Computed values

Within DFT-r2SCAN, Cs2CdS2 [Ibam, orthorhombic] (-0.8% biaxial strain parallel to (010)) is found to have an elastic strain energy of 0.588 meV/atom and a ⟨σ∥⟩ (tension positive) of -0.339 GPa.
Within DFT-r2SCAN, bixbyite In2O3 [Ia-3, cubic] (ε_biax = +3% in the (111) plane, all other strains zero) (remark: doubtful: two programs disagree under PBEsol) is found to have an elastic strain energy of 25.63 meV/atom.
Within PET-OMat-S (machine-learned potential), zinc-blende SiGe [F-43m] (+2.25% uniaxial strain along [110]) is found to have an elastic strain energy of 4.247 meV/atom and a uniaxial stress σ (positive in tension) of 2.788 GPa.
Within DFT-r2SCAN, geikielite (MgTiO3) [R-3, rhombohedral] (uniaxial ε_[1-100] = -3.6%, ε⊥ = 0) is found to have an elastic strain energy of 15.05 meV/atom and a uniaxial stress σ (positive in tension) of -13.42 GPa.
Ga5PAsSb3 [R3m, rhombohedral] (+0.8% biaxial strain parallel to (10-10)) was studied in DFT-r2SCAN, where its elastic strain energy equals 1.186 meV/atom and its ⟨σ∥⟩ (tension positive) equals 0.938 GPa.
Ga2AlPAs2 [P3m1, trigonal] (ε_biax = +1.5% in the (0001) plane, all other strains zero) was studied in PET-OMat-S (machine-learned potential), where its elastic strain energy equals 5.316 meV/atom and its ⟨σ∥⟩ (tension positive) equals 2.398 GPa.
Within DFT (LDA), GeSi2 [I-4m2] (+1.2% uniaxial strain along [001]) is found to have an elastic strain energy of 1.056 meV/atom and a uniaxial stress σ (positive in tension) of 1.399 GPa.
stannite-type Ag2ZnSnS4 (+1.5% biaxial strain parallel to (001)) was studied in DFT-r2SCAN, where its elastic strain energy equals 1.851 meV/atom and its ⟨σ∥⟩ (tension positive) equals 0.854 GPa.